Simulation summary

| compound | space group | system | functional | remark | substitutional energy [eV] |
|---|---|---|---|---|---|
| roquesite (CuInS₂) | - | Lu_In, 1 in 8 | SevenNet-l3i5 (machine-learned potential) | - | -2.69 |
| Zr8Al4CN3 | P-3m1 | Si substituting for Al (site 2 of 2), 1 in 12 | r2SCAN+SOC | doubtful: it includes the strain energy of another functional's geometry | -0.11 |
| PtTe₂ | - | Sn_Pt in a sheet, 1 in 12 | DFT-HSE06 | - | 1.00 |
| K2HfH6 | P-62m | Cs substituting for K, 1 in 12 | PET-OMAD-S (machine-learned potential) | - | 0.36 |
| AsP₃ | - | Se_As in a sheet, 1 in 12 | r2SCAN+rVV10 | - | 0.84 |
| β-O₂Pb | No. 136 | Re_Pb, 1 in 8 | DFT-PBEsol | - | -3.61 |
| LaV2Si2C | P4/mmm | Pb substituting for Si, 1 in 8 | r2SCAN+SOC | - | 1.69 |
| HfRu₃Sc₂ | No. 164 | Cu_Ru (next to 1 Hf and 7 Sc), 1 in 18 | DFT-HSE06 | doubtful: it includes the strain energy of another functional's geometry | 0.41 |